Calculations on Si_As-Si_As in zinc-blende GaAs (charge -1, spin 1/2, about C2v symmetry, nucleus: As with 4 Ga at 2.44 to 2.48 Å, 4.01 Å from the atom with the most spin, mean of 4 alike) with HSE06 (remark: probably depends on the cell's size) yield a quadrupole coupling constant e²qQ/h of ⁷⁵As of -12.0 MHz, an asymmetry parameter η of 0.34, a local spin population from Voronoi analysis of 0.015 electrons and a p contribution to the site's PAW-sphere spin magnetisation of 0.009 electrons.